Simulation summary

Task: estimate the diffusion Monte Carlo on cohesion (with LDA's fixed nodes) result for calcite-type InBO3.
Answer: cohesive energy by diffusion Monte Carlo 5.78 eV per atom

Q: What does diffusion Monte Carlo on cohesion (with LDA's fixed nodes) give for ZnBeO2 [I-42d]?
A: The cohesive energy by diffusion Monte Carlo is 4.95 eV per atom.